Relaxed structures from a DFT study of P on Te's site next to interstitial H in ZnTe (F-43m)

They can include metastable forms and reference structures, such as a clean host or a free molecule. Learned potentials proposed many of the starting structures, and made any amorphous part.

A periodic cell (HPTe127Zn128), relaxed in DD-r2SCAN (12.7% exact exchange):
257
Lattice="-12.2225 12.2225 12.2225 12.2225 -12.2225 12.2225 12.2225 12.2225 -12.2225" pbc="T T T"
Zn 12.384 9.261 -9.26
Zn 9.158 12.183 -9.141
Te 10.739 10.675 -7.674
Te 7.645 7.641 -7.641
Te 13.755 7.64 -7.64
Te 7.643 13.747 -7.638
Zn 6.117 6.113 -6.112
Zn 12.227 6.118 -6.118
Zn 9.193 9.173 -6.135
Zn 6.113 12.221 -6.107
Te 7.639 4.583 -4.582
Te 13.748 4.584 -4.584
Te 4.587 7.639 -4.583
Te 10.697 7.64 -4.586
Te 7.653 10.691 -4.595
Te 4.584 13.751 -4.582
Zn 6.117 3.052 -3.052
Zn 12.221 3.057 -3.056
Zn 18.329 3.058 -3.058
Zn 3.061 6.114 -3.051
Zn 9.17 6.113 -3.058
Zn 15.276 6.11 -3.055
Zn 6.121 9.169 -3.062
Zn 12.226 9.17 -3.061
Zn 3.056 12.224 -3.053
Zn 9.169 12.221 -3.058
Zn 6.109 15.281 -3.052
Zn 3.049 18.357 -3.028
Te 1.562 1.561 -1.561
Te 7.635 1.523 -1.522
Te 13.749 1.528 -1.527
Te 19.859 1.528 -1.527
Te 4.584 4.579 -1.524
Te 10.692 4.582 -1.527
Te 16.804 4.582 -1.525
Te 1.53 7.641 -1.527
Te 7.64 7.638 -1.528
Te 13.749 7.639 -1.528
Te 4.588 10.694 -1.532
Te 10.696 10.693 -1.529
Te 7.64 13.75 -1.53
Te 1.529 13.751 -1.526
Te 4.582 16.809 -1.524
Te 1.547 19.897 -1.483
Zn 6.094 0 0
Zn 12.22 0 0
Zn 18.325 0 0
Zn 3.08 3.064 0.04
Zn 9.164 3.053 0.002
Zn 15.275 3.055 0.001
Zn -0.001 6.119 0
Zn 6.115 6.109 0.002
Zn 12.221 6.111 -0.001
Zn 3.059 9.17 0.001
Zn 9.168 9.166 -0.001
Zn -0.001 12.225 0
Zn 6.111 12.224 -0.001
Zn 3.052 15.284 0.005
Zn -0.001 18.35 0
H 0.89 -0.891 0.891
Te 7.63 -1.53 1.53
Te 13.75 -1.527 1.528
Te 19.851 -1.529 1.53
Te 4.547 1.483 1.548
Te 10.693 1.526 1.53
Te 16.803 1.528 1.531
Te 1.529 4.593 1.53
Te 7.626 4.569 1.532
Te 13.748 4.583 1.529
Te -1.528 7.641 1.531
Te 4.586 7.64 1.528
Te 10.69 7.634 1.529
Te 1.527 10.695 1.528
Te 7.639 10.694 1.527
Te -1.527 13.751 1.53
Te 4.583 13.751 1.527
Te 1.529 16.814 1.53
Te -1.484 19.897 1.548
Te -1.562 1.561 1.563
P 1.714 -1.715 1.715
Zn 2.961 -0.163 2.962
Zn 6.107 -3.067 3.067
Zn 12.219 -3.054 3.054
Zn 18.328 -3.062 3.062
Zn 9.16 -0.005 3.053
Zn 15.275 0 3.06
Zn 6.087 3.028 3.05
Zn 0.039 3.064 3.081
Zn 12.221 3.054 3.057
Zn 18.331 3.051 3.062
Zn -3.052 6.114 3.062
Zn 3.061 6.117 3.062
Zn 9.16 6.101 3.054
Zn 15.278 6.108 3.056
Zn 0 9.17 3.06
Zn 6.114 9.167 3.056
Zn 12.222 9.162 3.053
Zn -3.054 12.224 3.057
Zn 3.053 12.225 3.054
Zn 9.167 12.222 3.053
Zn 0.004 15.284 3.053
Zn 6.112 15.278 3.054
Zn 3.066 18.337 3.067
Zn -3.029 18.357 3.05
Te 1.547 1.483 4.548
Te 7.645 -4.589 4.589
Te 13.752 -4.58 4.58
Te 4.581 -1.533 4.582
Te 10.694 -1.527 4.584
Te 16.805 -1.528 4.587
Te 7.636 1.525 4.583
Te 13.751 1.532 4.589
Te -1.525 4.579 4.585
Te 4.581 4.577 4.582
Te 10.694 4.582 4.585
Te 16.805 4.583 4.588
Te -4.584 7.639 4.588
Te 1.527 7.64 4.587
Te 7.638 7.635 4.584
Te 13.749 7.636 4.583
Te -1.533 10.694 4.589
Te 4.579 10.693 4.58
Te 10.694 10.692 4.582
Te 7.64 13.748 4.582
Te -4.583 13.751 4.585
Te 1.526 13.751 4.584
Te -1.525 16.809 4.583
Te 4.588 16.799 4.589
Zn 6.112 -6.112 6.113
Zn 12.219 -6.103 6.103
Zn 3.066 -3.067 6.108
Zn 9.166 -3.054 6.113
Zn 15.277 -3.056 6.114
Zn -0.001 0 6.095
Zn 6.104 -0.006 6.105
Zn 12.22 0.001 6.112
Zn 3.049 3.028 6.088
Zn -3.053 3.052 6.118
Zn 9.163 3.052 6.11
Zn 15.275 3.062 6.122
Zn -6.113 6.113 6.118
Zn 0.001 6.109 6.116
Zn 6.109 6.105 6.11
Zn 12.224 6.107 6.114
Zn -3.063 9.169 6.122
Zn 3.055 9.167 6.114
Zn 9.17 9.161 6.109
Zn -6.108 12.221 6.114
Zn -0.002 12.224 6.112
Zn 6.102 12.226 6.103
Zn -3.053 15.281 6.11
Zn 3.054 15.278 6.113
Te 7.641 -7.641 7.642
Te 13.757 -7.626 7.626
Te 4.588 -4.589 7.646
Te 10.696 -4.582 7.641
Te 1.529 -1.53 7.631
Te 7.638 -1.527 7.639
Te 13.75 -1.526 7.64
Te -1.523 1.523 7.636
Te 4.582 1.525 7.636
Te 10.695 1.53 7.641
Te -4.583 4.583 7.64
Te 1.531 4.569 7.627
Te 7.639 4.583 7.64
Te -7.642 7.641 7.646
Te -1.529 7.638 7.641
Te 4.583 7.635 7.639
Te 10.697 7.638 7.644
Te 1.526 10.694 7.64
Te 7.625 10.687 7.626
Te -7.639 13.747 7.644
Te -1.531 13.75 7.641
Te 4.581 13.748 7.641
Te 13.753 4.596 7.654
Te -4.596 10.691 7.654
Zn 12.22 -9.138 9.138
Zn 9.138 12.224 9.138
Zn 9.164 -6.107 9.165
Zn 6.112 -3.054 9.167
Zn 12.223 -3.053 9.168
Zn 3.052 -0.004 9.161
Zn 9.165 0.001 9.166
Zn 0.001 3.053 9.165
Zn 6.109 3.052 9.164
Zn 12.223 3.058 9.169
Zn -3.059 6.113 9.17
Zn 3.053 6.101 9.16
Zn 9.17 6.105 9.171
Zn 12.261 9.142 9.159
Zn -6.135 9.173 9.194
Zn -0.002 9.166 9.169
Zn 6.108 9.161 9.171
Zn -9.142 12.183 9.159
Zn -3.059 12.221 9.169
Zn 3.052 12.222 9.168
Te 10.694 -7.637 10.695
Te 7.64 -4.582 10.697
Te 4.583 -1.527 10.695
Te 10.694 -1.527 10.695
Te 1.529 1.526 10.694
Te 7.64 1.53 10.696
Te -1.528 4.582 10.693
Te 4.584 4.582 10.694
Te 10.699 4.587 10.7
Te -4.587 7.64 10.698
Te 1.528 7.634 10.691
Te 7.643 7.638 10.698
Te -7.675 10.675 10.74
Te -1.53 10.693 10.696
Te 4.581 10.692 10.695
Te 10.661 10.66 10.662
Zn 11.918 -11.918 11.919
Zn 9.137 -9.138 12.221
Zn 6.102 -6.103 12.22
Zn 3.053 -3.054 12.22
Zn 9.167 -3.053 12.224
Zn -0.001 0 12.221
Zn 6.111 0.001 12.221
Zn -3.057 3.057 12.222
Zn 3.056 3.054 12.222
Zn 9.168 3.058 12.224
Zn -6.119 6.118 12.228
Zn -0.002 6.111 12.222
Zn 6.113 6.107 12.224
Zn -3.062 9.17 12.227
Zn 3.052 9.162 12.223
Zn 9.158 9.142 12.262
Zn -9.261 9.261 12.385
Te -1.528 1.528 13.75
Te -4.585 4.584 13.749
Te 1.528 4.583 13.749
Te -1.529 7.639 13.75
Te 7.625 -7.626 13.758
Te 4.579 -4.58 13.752
Te 1.527 -1.527 13.751
Te 7.639 -1.526 13.751
Te 4.588 1.532 13.752
Te 7.653 4.596 13.754
Te -7.641 7.64 13.756
Te 4.582 7.636 13.75
Zn 6.113 -3.056 15.278
Zn 3.059 0 15.276
Zn 0 3.055 15.276
Zn 6.121 3.062 15.276
Zn -3.056 6.11 15.277
Zn 3.055 6.108 15.279
Te 4.586 -1.527 16.806
Te 1.53 1.528 16.804
Te -1.526 4.582 16.805
Te 4.587 4.584 16.806
Zn 3.061 -3.062 18.329
Zn -0.001 0 18.326
Zn -3.059 3.058 18.33
Zn 3.061 3.052 18.332
Te 1.529 -1.529 19.852
Te -1.528 1.528 19.86

A periodic cell (HPTe127Zn128, charge -2), relaxed in DD-r2SCAN (12.7% exact exchange):
257
Lattice="-12.2225 12.2225 12.2225 12.2225 -12.2225 12.2225 12.2225 12.2225 -12.2225" pbc="T T T"
Zn 9.174 12.228 -9.172
Te 13.75 7.643 -7.629
Te 10.691 10.694 -7.636
Te 7.65 13.757 -7.649
Zn 6.101 6.12 -6.1
Zn 12.216 6.117 -6.098
Zn 9.155 9.173 -6.1
Zn 6.119 12.236 -6.115
Te 7.622 4.588 -4.566
Te 4.576 7.646 -4.577
Te 10.69 7.649 -4.571
Te 16.805 7.635 -4.588
Te 7.627 10.695 -4.574
Te 4.613 13.764 -4.597
Te 4.585 19.852 -4.579
Zn 15.276 6.102 -3.066
Zn 9.156 12.235 -3.055
Zn 6.093 3.066 -3.038
Zn 9.156 6.119 -3.046
Zn 3.029 6.158 -3.017
Zn 6.076 9.187 -3.023
Zn 12.219 9.175 -3.047
Zn 6.055 15.352 -3.005
Zn 3.136 18.266 -3.002
Te 1.528 1.531 -1.524
Te 7.634 1.528 -1.528
Te 19.866 1.531 -1.527
Te 4.571 4.599 -1.517
Te 10.693 4.583 -1.529
Te 16.807 4.582 -1.529
Te 7.63 7.645 -1.522
Te 13.752 7.637 -1.531
Te 1.532 7.695 -1.498
Te 4.545 10.684 -1.498
Te 10.689 10.701 -1.525
Te 7.632 13.762 -1.544
Te 1.543 19.849 -1.542
Te 4.492 16.705 -1.429
Zn 6.06 18.275 -0.085
Zn 0.004 -0.001 0.003
Zn 18.333 0.004 -0.003
Zn 3.044 3.073 0.011
Zn 9.158 3.061 0.002
Zn 15.278 3.053 -0.005
Zn 6.081 6.145 0.022
Zn 12.225 6.109 -0.001
Zn -0.001 6.163 -0.001
Zn 9.163 9.166 0.009
Zn 6.11 12.218 -0.027
Zn 9.148 15.274 -0.001
Zn 3.055 21.37 0
Zn 2.875 9.349 0.171
Zn 2.511 14.7 0.515
Zn 0.625 12.504 0.611
Te 13.749 -1.527 1.527
Te 19.859 -1.523 1.528
Te -1.522 1.534 1.525
Te 4.578 1.529 1.524
Te 10.691 1.529 1.526
Te 16.81 1.533 1.529
Te 1.526 4.605 1.53
Te 7.63 4.593 1.525
Te 13.752 4.58 1.528
Te 10.699 7.634 1.528
Te -1.497 7.694 1.532
Te 4.552 7.679 1.514
Te 7.638 10.681 1.529
H 1.502 13.733 1.464
Te 10.69 13.75 1.529
Te 7.623 16.807 1.516
Te 1.529 22.912 1.528
P 1.595 10.646 1.589
Te 4.639 13.635 1.609
Te 1.467 16.866 1.584
Zn 0.177 9.35 2.871
Zn 2.96 11.962 2.937
Zn -3.015 6.157 3.031
Zn 6.107 15.259 3.045
Zn 18.329 -3.051 3.059
Zn 3.056 -0.002 3.056
Zn 9.166 -0.006 3.056
Zn 15.28 0.003 3.059
Zn 0.005 3.075 3.051
Zn 6.104 3.061 3.053
Zn 12.225 3.051 3.06
Zn 18.345 3.071 3.052
Zn 9.17 6.104 3.06
Zn 15.285 6.11 3.055
Zn 3.06 6.15 3.06
Zn 6.094 9.153 3.065
Zn 12.225 9.168 3.054
Zn -3.052 12.215 3.063
Zn 9.155 12.214 3.051
Zn -0.042 15.277 3.093
Zn -3.058 18.328 3.066
Zn 3.066 18.341 3.054
Zn -0.002 21.383 3.058
Te -1.487 10.687 4.543
Te 1.549 13.705 4.543
Te 19.854 -4.579 4.588
Te 4.584 -1.531 4.582
Te 10.691 -1.531 4.583
Te 16.805 -1.526 4.586
Te 1.527 1.531 4.58
Te 7.629 1.525 4.573
Te 13.751 1.526 4.585
Te -1.526 4.596 4.579
Te 4.58 4.589 4.58
Te 10.698 4.578 4.586
Te 16.812 4.587 4.583
Te -4.574 7.646 4.577
Te 7.647 7.63 4.587
Te 13.753 7.641 4.579
Te 1.512 7.676 4.552
Te 4.597 10.663 4.619
Te 10.696 10.693 4.585
Te -4.593 13.747 4.595
Te 7.648 13.746 4.594
Te -1.557 16.823 4.631
Te 4.577 16.791 4.579
Zn 12.213 -6.104 6.121
Zn 3.053 -3.054 6.114
Zn 9.162 -3.065 6.117
Zn 15.263 -3.057 6.111
Zn 0 0.005 6.109
Zn 6.117 -0.009 6.115
Zn 12.228 -0.007 6.126
Zn 9.165 3.038 6.109
Zn -3.056 3.073 6.11
Zn 3.058 3.061 6.109
Zn 15.282 3.053 6.121
Zn -6.097 6.122 6.11
Zn 0.019 6.142 6.081
Zn 6.115 6.105 6.115
Zn 12.237 6.105 6.114
Zn 3.059 9.138 6.107
Zn -3.018 9.188 6.073
Zn 9.169 9.159 6.115
Zn -6.114 12.224 6.118
Zn 0.007 12.237 6.075
Zn 6.109 12.209 6.108
Zn 3.028 15.234 6.075
Zn -3.075 15.278 6.132
Zn 9.169 15.272 6.114
Zn 6.102 18.32 6.099
Te 10.697 -4.576 7.645
Te 13.74 -1.555 7.632
Te 1.527 -1.523 7.643
Te 7.643 -1.529 7.641
Te -1.528 1.532 7.634
Te 4.584 1.528 7.636
Te 10.668 1.509 7.628
Te -4.587 4.585 7.642
Te 1.525 4.591 7.631
Te 7.642 4.575 7.639
Te 13.764 4.596 7.637
Te -1.523 7.644 7.629
Te 10.7 7.633 7.64
Te -4.572 10.692 7.626
Te 1.527 10.691 7.629
Te 7.648 10.692 7.648
Te -1.529 13.746 7.638
Te 4.583 13.748 7.636
Te -7.646 13.753 7.648
Te 1.531 16.795 7.629
Te 7.639 16.804 7.636
Te 13.752 -7.622 7.652
Te 4.587 7.623 7.653
Zn 15.314 -0.021 9.123
Zn 12.213 3.049 9.128
Zn 12.223 -9.154 9.175
Zn 9.165 -6.104 9.162
Zn 6.12 -3.063 9.162
Zn 12.158 -3.008 9.236
Zn 9.23 -0.086 9.223
Zn 3.061 0.001 9.17
Zn 6.124 3.039 9.173
Zn -0.002 3.064 9.161
Zn -3.057 6.12 9.153
Zn 3.059 6.099 9.173
Zn 9.177 6.096 9.172
Zn -6.1 9.16 9.154
Zn 0.004 9.172 9.155
Zn 6.114 9.16 9.167
Zn 12.235 9.154 9.172
Zn -9.169 12.22 9.174
Zn -3.057 12.223 9.161
Zn 3.051 12.214 9.151
Zn 9.174 12.219 9.172
Zn -0.004 15.277 9.158
Zn 6.108 15.274 9.159
Te 13.715 1.46 10.542
Te 10.7 -7.624 10.698
Te 7.64 -4.583 10.694
Te 4.589 -1.528 10.693
Te 1.526 1.531 10.692
Te 7.649 1.509 10.681
Te -1.534 4.583 10.691
Te 4.589 4.573 10.7
Te 10.699 4.571 10.692
Te -4.586 7.633 10.691
Te 1.526 7.637 10.693
Te 7.643 7.633 10.696
Te -7.637 10.686 10.691
Te -1.53 10.692 10.694
Te 4.584 10.695 10.693
Te 10.701 10.689 10.698
Te 1.527 13.748 10.69
Te 10.779 -1.45 10.793
Zn 9.173 -9.153 12.219
Zn 6.12 -6.107 12.215
Zn 3.062 -3.055 12.219
Zn 9.229 -3.023 12.152
Zn -0.004 0.005 12.223
Zn 6.134 -0.005 12.229
Zn 3.06 3.048 12.227
Zn 9.174 3.028 12.221
Zn -0.006 6.108 12.217
Zn 6.116 6.105 12.228
Zn 12.22 6.119 12.209
Zn -3.063 9.159 12.215
Zn 3.054 9.166 12.22
Zn 9.164 9.167 12.226
Zn -6.117 12.219 12.22
Zn -0.003 12.223 12.219
Te 4.585 -4.584 13.748
Te 1.53 -1.525 13.748
Te 7.652 -1.542 13.74
Te 1.525 4.579 13.747
Te 7.642 4.579 13.75
Te -7.625 7.627 13.735
Te -1.532 7.635 13.748
Te 4.583 7.639 13.749
Te -4.585 10.692 13.747
Te 7.654 -7.622 13.752
Te 4.588 1.523 13.753
Te 10.66 1.533 13.78
Te 10.685 7.641 13.752
Zn 6.126 -3.047 15.267
Zn 3.06 0 15.284
Zn -0.006 3.054 15.28
Zn 6.117 3.054 15.283
Zn -3.071 6.097 15.266
Zn 3.053 6.107 15.276
Zn -6.118 9.154 15.268
Zn -0.007 9.165 15.277
Te 4.585 -1.532 16.809
Te 1.529 1.532 16.811
Te -1.53 4.585 16.807
Te 4.582 4.585 16.809
Te -4.587 7.633 16.802
Te 1.524 7.631 16.797
Zn 3.065 -3.065 18.341
Zn 0.001 -0.002 18.336
Zn 3.05 3.067 18.347
Te 1.53 -1.53 19.862
Te -1.52 1.529 19.869

A periodic cell (HPTe127Zn128), relaxed in r2SCAN:
257
Lattice="-12.2279 12.2279 12.2279 12.2279 -12.2279 12.2279 12.2279 12.2279 -12.2279" pbc="T T T"
Zn 12.391 9.268 -9.268
Zn 9.162 12.188 -9.145
Te 10.745 10.679 -7.678
Te 7.649 7.644 -7.644
Te 13.76 7.646 -7.645
Te 7.646 13.753 -7.641
Zn 6.12 6.115 -6.115
Zn 12.233 6.122 -6.121
Zn 9.198 9.177 -6.138
Zn 6.115 12.226 -6.11
Te 7.643 4.585 -4.584
Te 13.754 4.587 -4.587
Te 4.589 7.642 -4.585
Te 10.702 7.644 -4.588
Te 7.657 10.696 -4.598
Te 4.586 13.757 -4.584
Zn 6.12 3.053 -3.053
Zn 12.227 3.058 -3.058
Zn 18.337 3.059 -3.059
Zn 3.062 6.116 -3.053
Zn 9.174 6.116 -3.059
Zn 15.283 6.113 -3.057
Zn 6.124 9.173 -3.064
Zn 12.232 9.174 -3.063
Zn 3.057 12.229 -3.055
Zn 9.173 12.227 -3.059
Zn 6.111 15.288 -3.053
Zn 3.051 18.366 -3.029
Te 1.564 1.561 -1.56
Te 7.639 1.523 -1.523
Te 13.755 1.529 -1.528
Te 19.867 1.528 -1.528
Te 4.586 4.581 -1.525
Te 10.697 4.584 -1.528
Te 16.811 4.584 -1.526
Te 1.531 7.644 -1.528
Te 7.643 7.641 -1.529
Te 13.755 7.642 -1.529
Te 4.59 10.698 -1.532
Te 10.7 10.698 -1.529
Te 1.529 13.757 -1.527
Te 7.643 13.756 -1.53
Te 4.584 16.816 -1.525
Te 1.548 19.907 -1.482
Zn 6.097 0 0
Zn 12.225 0 0
Zn 18.334 0 0
Zn 3.082 3.065 0.04
Zn 9.168 3.055 0.001
Zn 15.282 3.056 0.001
Zn -0.001 6.122 0
Zn 6.118 6.112 0.002
Zn 12.226 6.114 -0.001
Zn 3.061 9.174 0.001
Zn 9.172 9.17 -0.001
Zn -0.001 12.23 0
Zn 6.114 12.229 -0.001
Zn 3.053 15.291 0.005
Zn -0.001 18.358 0
H 0.885 -0.886 0.886
Te 7.633 -1.53 1.531
Te 13.756 -1.528 1.528
Te 19.86 -1.53 1.531
Te 4.549 1.482 1.549
Te 10.698 1.527 1.53
Te 16.811 1.528 1.531
Te 1.53 4.595 1.53
Te 7.629 4.571 1.533
Te 13.754 4.585 1.529
Te -1.529 7.644 1.531
Te 4.588 7.643 1.529
Te 10.695 7.637 1.53
Te 1.527 10.699 1.528
Te 7.643 10.699 1.527
Te -1.528 13.757 1.53
Te 4.585 13.757 1.528
Te 1.53 16.822 1.531
Te -1.483 19.907 1.549
Te -1.561 1.561 1.565
P 1.713 -1.714 1.714
Zn 2.959 -0.164 2.96
Zn 6.109 -3.068 3.068
Zn 12.225 -3.055 3.056
Zn 18.336 -3.063 3.064
Zn 9.164 -0.005 3.054
Zn 15.281 0 3.062
Zn 6.089 3.03 3.051
Zn 0.039 3.065 3.083
Zn 12.226 3.055 3.058
Zn 18.339 3.053 3.063
Zn -3.053 6.116 3.063
Zn 3.063 6.119 3.064
Zn 9.164 6.103 3.055
Zn 15.285 6.111 3.057
Zn 0 9.174 3.062
Zn 6.116 9.171 3.058
Zn 12.228 9.166 3.054
Zn -3.056 12.229 3.058
Zn 3.055 12.23 3.056
Zn 9.171 12.227 3.055
Zn 0.004 15.291 3.054
Zn 6.115 15.285 3.056
Zn 3.067 18.346 3.068
Zn -3.03 18.366 3.051
Te 1.548 1.482 4.55
Te 7.648 -4.59 4.59
Te 13.757 -4.582 4.583
Te 4.582 -1.533 4.582
Te 10.698 -1.528 4.586
Te 16.812 -1.528 4.589
Te 7.639 1.525 4.585
Te 13.757 1.533 4.591
Te -1.526 4.581 4.587
Te 4.583 4.579 4.584
Te 10.698 4.584 4.587
Te 16.813 4.586 4.59
Te -4.586 7.642 4.59
Te 1.528 7.643 4.589
Te 7.642 7.638 4.586
Te 13.756 7.64 4.585
Te -1.533 10.698 4.591
Te 4.582 10.698 4.583
Te 10.699 10.697 4.584
Te -4.585 13.757 4.587
Te 1.527 13.757 4.586
Te 7.643 13.755 4.584
Te -1.526 16.816 4.584
Te 4.589 16.807 4.59
Zn 6.114 -6.115 6.115
Zn 12.224 -6.106 6.106
Zn 3.067 -3.068 6.11
Zn 9.17 -3.056 6.115
Zn 15.284 -3.058 6.117
Zn -0.001 0 6.098
Zn 6.106 -0.005 6.107
Zn 12.226 0.001 6.115
Zn 3.051 3.03 6.09
Zn -3.054 3.053 6.12
Zn 9.168 3.053 6.112
Zn 15.282 3.064 6.125
Zn -6.116 6.115 6.12
Zn 0.001 6.112 6.119
Zn 6.112 6.108 6.113
Zn 12.229 6.11 6.116
Zn -3.065 9.173 6.125
Zn 3.057 9.171 6.117
Zn 9.174 9.166 6.112
Zn -6.11 12.226 6.116
Zn -0.002 12.229 6.115
Zn 6.105 12.231 6.106
Zn -3.054 15.288 6.112
Zn 3.055 15.285 6.115
Te 7.644 -7.644 7.645
Te 13.763 -7.63 7.631
Te 4.589 -4.59 7.649
Te 10.701 -4.584 7.644
Te 1.53 -1.531 7.634
Te 7.64 -1.527 7.641
Te 13.756 -1.527 7.643
Te -1.524 1.523 7.64
Te 4.584 1.525 7.64
Te 10.699 1.531 7.644
Te -4.585 4.585 7.644
Te 1.532 4.571 7.63
Te 7.643 4.584 7.644
Te -7.645 7.644 7.65
Te -1.53 7.641 7.644
Te 4.585 7.638 7.643
Te 10.702 7.641 7.647
Te 1.527 10.699 7.644
Te 7.63 10.692 7.631
Te -7.642 13.753 7.647
Te -1.531 13.756 7.644
Te 4.583 13.755 7.644
Te 13.76 4.598 7.658
Te -4.599 10.696 7.658
Zn 12.225 -9.144 9.145
Zn 9.144 12.23 9.144
Zn 9.168 -6.11 9.169
Zn 6.115 -3.056 9.171
Zn 12.228 -3.055 9.172
Zn 3.053 -0.005 9.165
Zn 9.169 0.001 9.17
Zn 0.001 3.055 9.169
Zn 6.111 3.053 9.168
Zn 12.229 3.06 9.173
Zn -3.061 6.116 9.175
Zn 3.054 6.103 9.164
Zn 9.174 6.108 9.175
Zn 12.267 9.145 9.163
Zn -6.139 9.177 9.199
Zn -0.002 9.17 9.173
Zn 6.111 9.166 9.175
Zn -9.146 12.189 9.163
Zn -3.06 12.227 9.173
Zn 3.054 12.227 9.172
Te 10.699 -7.64 10.7
Te 7.643 -4.584 10.701
Te 4.585 -1.528 10.699
Te 10.699 -1.528 10.7
Te 1.529 1.527 10.699
Te 7.643 1.531 10.7
Te -1.529 4.584 10.698
Te 4.586 4.584 10.699
Te 10.704 4.589 10.705
Te -4.589 7.644 10.703
Te 1.529 7.637 10.696
Te 7.646 7.641 10.703
Te -7.679 10.679 10.746
Te -1.53 10.698 10.701
Te 4.583 10.697 10.7
Te 10.667 10.664 10.668
Zn 11.932 -11.932 11.932
Zn 9.144 -9.144 12.226
Zn 6.105 -6.106 12.225
Zn 3.055 -3.055 12.226
Zn 9.171 -3.054 12.229
Zn -0.001 0 12.226
Zn 6.114 0.001 12.227
Zn -3.059 3.058 12.227
Zn 3.057 3.055 12.227
Zn 9.173 3.06 12.229
Zn -6.122 6.122 12.234
Zn -0.002 6.114 12.227
Zn 6.116 6.11 12.23
Zn -3.063 9.174 12.233
Zn 3.053 9.166 12.229
Zn 9.162 9.145 12.268
Zn -9.269 9.268 12.392
Te 7.63 -7.63 13.764
Te 4.582 -4.582 13.758
Te 1.527 -1.528 13.757
Te 7.643 -1.527 13.757
Te -1.529 1.529 13.756
Te 4.59 1.533 13.758
Te -4.588 4.587 13.755
Te 1.528 4.585 13.755
Te 7.657 4.598 13.76
Te -7.646 7.646 13.761
Te -1.53 7.642 13.756
Te 4.584 7.639 13.756
Zn 6.116 -3.057 15.285
Zn 3.061 0 15.282
Zn 0 3.056 15.283
Zn 6.124 3.064 15.283
Zn -3.058 6.113 15.284
Zn 3.056 6.111 15.286
Te 4.588 -1.528 16.813
Te 1.53 1.528 16.812
Te -1.527 4.584 16.812
Te 4.589 4.585 16.814
Zn 3.063 -3.063 18.337
Zn -0.001 0 18.334
Zn -3.06 3.059 18.338
Zn 3.062 3.053 18.34
Te 1.53 -1.53 19.861
Te -1.529 1.528 19.868
